With HSE06, we obtain for hexagonal In2SeS (P-6m2, no. 187) a calculated smallest direct gap of 1.349 eV.

With LDA, we obtain for rhombohedral In2Al3As5 (R3m, no. 160) a calculated smallest direct gap of 0.527 eV.

Calculations on GeSiO4 (P21) (+0.8% biaxial strain in the (001) plane) with HSE06@PBE yield a calculated smallest direct gap of 6.091 eV.

Calculations on tetragonal HfO2 (hafnium oxide) (P4_2/mnm, no. 136) (same cell size and shape as IrO2) with vdW-DF2 yield a calculated smallest direct gap of 4.096 eV. As measured, unstrained HfO2 (phase not stated) has a smallest direct gap of 5.9 eV.